Simulation summary

PET-OMat-S (machine-learned potential) predicts that tetragonal MnFe2Pt4Ni5 (P4mm, No. 99) (uniaxially strained by -3% along [001]) has a volume of 13 Å³/atom.

PBEsol predicts that CsLuC2O6 (C2/c) has a shear modulus (Hill average) of 23.47 GPa, a Young's modulus (Hill average) of 58.48 GPa, a Poisson's ratio (Hill average) of 0.246, a longitudinal speed of sound in a polycrystal of 3.845 km/s and a transverse speed of sound in a polycrystal of 2.232 km/s.